compound	symmetry	case	functional	remark	reduction of the lattice thermal conductivity at 300 K [%]	added thermal resistivity at 300 K [m K/kW]
3C-carborundum	F-43m	Fe substituting for Si (Fe_Si), charge state +1, 1 unpaired electron, free-carrier scattering neglected, defect concentration 1 × 10²⁰ cm⁻³	r2SCAN + T-matrix and Boltzmann transport	this method missed its lab check on dopants that give free carriers; the defect's scattering is probably a little low; leaves out scattering by the defect's spin or reorientation; may not be converged in the phonon mesh	46	1.7
carbon	Fd-3m	substitutional Be atom (Be_C), charge state -2, free-carrier scattering neglected, defect concentration 1 × 10²⁰ cm⁻³	HSE06 (partly with r2SCAN force constants) + T-matrix and Boltzmann transport	the same calculation in r2SCAN missed its lab check on dopants that give free carriers; from a small supercell, whose images affect the defect strongly	43	0.28
beta-gallia	-	Be substituting for Ga (Be_Ga), tetrahedral Ga position, defect charge -1, defect conc. 1E20/cm³, carrier–phonon scattering omitted, directional avg.	PBEsol (partly with r2SCAN force constants) + T-matrix and Boltzmann transport	the same calculation in r2SCAN missed its lab check on dopants that give free carriers; the defect's scattering is probably a little low; the change in the bonds probably reaches beyond the atoms calculated; probably a little high, from the phonon mesh	7.5	4.8
c-indium sesquioxide	-	C substituting for O (C_O), q = +4, C relaxed off-site to a vacancy–interstitial-like geometry, no electron–phonon scattering, defect density 1e20 cm⁻³	PBEsol (partly with r2SCAN force constants) + T-matrix and Boltzmann transport	the same calculation in r2SCAN missed its lab check on dopants that give free carriers; the defect's scattering is probably a little low; the change in the bonds probably reaches beyond the atoms calculated; rough, as an atom is too loosely held to be harmonic	35	42
indium monophosphide	-	As substituting for In (As_In), electrically neutral, 1x10^20 defects/cc	PBEsol (partly with r2SCAN force constants) + T-matrix and Boltzmann transport	the same calculation in r2SCAN missed its lab check; from a small supercell, whose images affect the defect strongly	71	47